Computed values

## RbICl (P-1, no. 2), cesium-for-rubidium substitution (Cs(Rb)), site fraction 1/10
DFT (PBEsol) results
ΔE_sub: -0.11 eV

## Zr4N3 (I4/mmm, no. 139)
DFT (PBEsol) results
computed band gap: 0.00 eV

## HfZrN2O (I4mm, no. 107)
RPA@r2SCAN results
mixing energy relative to Zr2N2O and Hf2N2O in the I4/mmm structure: 0.437 meV/atom

## CuAsSe (Pnma, no. 62), silicon-for-arsenic substitution (Si(As)), site fraction 1/8
r2SCAN meta-GGA results
a-axis lattice constant: 11.73 angstrom
lattice parameter b: 3.875 angstrom
c lattice constant: 5.595 angstrom
mean dopant–neighbour distance over the 4 closest atoms: 2.379 angstrom
volume change per atom: -1.082 %

## La2FeAlO6 (I4/m, no. 87)
HSE06 hybrid DFT results
remark: not the ground state
average volume per atom: 11.4 Å³ per atom

## K2InGaS4 (Pc, no. 7)
WC results
remark: doubtful: it includes the strain energy of another functional's geometry
mixing energy relative to KInS2 and KGaS2 in the Pna21 structure: 1.938 meV/atom

## ScSi2TaO8 (I-4, no. 82), neutral silicon vacancy defect (Vac(Si)) (site 1 of 2), calculated in a cell of 48 atoms
DFT (PBEsol) results
total magnetic moment per cell: 4 μB
maximum local spin moment: 0.625 μB

## WGe2 (I4/mmm, no. 139)
HISS results
density of states within about 0.4 eV of the Fermi energy: 0.121 states/eV per atom

## CaCu11Si (P-1, no. 2), neutral antisite silicon on the copper sublattice (Si(Cu)) (next to 8 Cu and 2 Si), calculated in a cell of 26 atoms
r2SCAN meta-GGA results
mean outward displacement of first-shell atoms from the defect site: -0.012 angstrom
greatest distance moved by any host atom: 0.077 angstrom

## Y2O2BrI (P4mm, no. 99), nanosheet, thickness 1 layer
rVV10 results
remark: doubtful
conduction band minimum below the vacuum level: 2.97 eV

## Zr4PtCu (P4/mmm), Au substituting for Pt, 1 in 4
r2SCAN+rVV10 results
density of states within about 0.4 eV of the Fermi energy: 0.675 states/eV per atom

## Mg2CuGaS4 (I-42m, no. 121)
WC results
computed max. energy gap near E_F: 1.480 eV
computed E_gap (HOMO-LUMO): 1.480 eV

## RaSrNiWO6 (F-43m), S substituting for O, 1 in 24
r2SCAN+rVV10 results
remark: not the ground state
total magnetic moment per cell: 8 μB
maximum local spin moment: 1.717 μB

## Rb2LaBiSe4 (P2/m, no. 10), germanium-for-bismuth substitution (Ge(Bi)), site fraction 1/4
TM results
remark: doubtful: it includes the strain energy of another functional's geometry
ΔE_sub: 1.68 eV

## CaZn2GaAl, thin (100)-oriented layer, ~10 Å thick ({100} of the parent tetragonal lattice), outermost Al replaced by Cd
r2SCAN meta-GGA results
density of states within about 0.2 eV of the Fermi energy: 0.475 states/eV per atom

## Mg2PdAu6 (C2/m), (010) surface, 7.9 Å film
vdW-DF3-opt1 results
remark: doubtful
density of states within about 0.2 eV of the Fermi energy: 0.350 states/eV per atom

## Ca2Pd2Ag (Immm), (100) surface, 6.7 Å film
HSE12s+SOC results
computed band gap: 0.00 eV

## NbCoP (P-62m, no. 189), (10-10)-oriented surface, t_film = 20.8 Å
DFT (PBEsol) results
surface energy γ: 2.90 J m-2

## La4CoPd (P2/m, no. 10)
SOGGA results
density of states within about 0.4 eV of the Fermi energy: 1.077 states/eV per atom
mixing energy relative to La2Pd and La2Co in the R-3m structure: -9.728 meV/atom

## FeBi2F8 (C2/m, no. 12), (100)-oriented surface, t_film = 9.3 Å
HISS results
ionization potential: 5.70 eV

## Na2TiTeO6 (R3, no. 146)
HSE06 hybrid DFT results
a-axis lattice constant: 5.213 angstrom
c lattice constant: 15.85 angstrom

## IrNiSi4 (R-3m)
HSE06 hybrid DFT results
density of states within about 0.4 eV of the Fermi energy: 0.185 states/eV per atom

## Pb4S3Te (Fmmm)
HSE06 hybrid DFT results
average volume per atom: 28.5 Å³ per atom

## MgZn2SnSe4 (I-42m, no. 121)
DFT (PBEsol) results
mass density: 4.599 g/cm^3
mean nearest-neighbour distance: 2.537 angstrom
a-axis lattice constant: 5.906 angstrom
c lattice constant: 12.21 angstrom
average bond length from Zn to its 4 closest atoms: 2.477 angstrom
average bond length from Mg to its 4 closest atoms: 2.575 angstrom